## (110)-oriented orthorhombic La2 O5 Sc2 surface in Imma, outermost layer ScO, subsurface LaO
r2SCAN results
workfunction: 3.32 eV